Calculated properties

La2Ni5Si4 (space group Fmmm) by HSE -> calculated band gap 0.00 eV
IrBiAs (space group P21/c) by r²SCAN -> elastic constant (C11) 231 GPa, elastic constant (C12) 74.8 GPa, elastic constant (C13) 73.0 GPa, elastic constant (C22) 286 GPa, elastic constant (C23) 66.6 GPa, elastic constant (C33) 240 GPa
Na2Cr2NpS6 (space group C2/m), 237Np Mössbauer spectrum by r²SCAN -> isomer shift against NpAl2 (Np) -6 mm/s
MgNa₂GeSe₄ (space group I4̄2m, #121) by r²SCAN -> electron density of states mass 0.48 m_e, effective density of conduction states at 300 K 8.4e+18 per cm³, distance to the next conduction band 2.03 eV, hole mass 0.93 m_e, hole density of states mass 1.2 m_e, effective density of valence states at 300 K 3.3e+19 per cm³
AmGaBa₂Se₅ (space group P1̄, #2) by r²SCAN+rVV10 -> plasma frequency 0.41 eV, rms Fermi velocity 1.00 ×10⁵ m/s, resistivity times mean free path 342 ×10⁻¹⁶ Ω m², lowest plasma frequency 0.29 eV, highest plasma frequency 0.49 eV, resistivity times mean free path along best axis 244 ×10⁻¹⁶ Ω m²
SnRbCsTeSe₂ (space group C2/m, #12) by r²SCAN+rVV10 -> energy of formation -1.00 eV/atom
C₃₃H₃₃Fe₃MoO₃P₃ (space group R3, #146) by r²SCAN+rVV10 -> electron density of states mass 5.0 m_e, effective density of conduction states at 300 K 2.8e+20 per cm³, distance to the next conduction band 0.00 eV, hole density of states mass 40 m_e, effective density of valence states at 300 K 6.4e+21 per cm³, distance to the next valence band 0.00 eV
BaCsSb (space group P6₃/mmc, #194) by r²SCAN+rVV10 -> electrons per atom (filled shells, Cs 5p) 6.0, band centre from the valence band top (filled shells, Cs 5p) -10.32 eV, electrons per atom (filled shells, Ba 5p) 6.0, band centre from the valence band top (filled shells, Ba 5p) -14.18 eV, electrons per atom (filled shells, Sb 5s) 1.8, band centre from the valence band top (filled shells, Sb 5s) -7.99 eV